Computed values

| formula | space group | theory | calculated Eg [eV] |
|---|---|---|---|
| YAl2N3 | Cmc21 | HSE06@PBE | 3.61 |